Crystal & Space group & System & Functional & Density of states within about 0.2 eV of the Fermi energy [states/eV per atom] & E(ε) − E(0) [meV per atom] & Axial stress under uniaxial loading (tensile positive) [GPa] \\
\hline
Pt3NiGeSi3 & Pm & +1% uniaxial strain along [100] & DFT (PBEsol) & 0.277 & 0.742 & 1.598 \\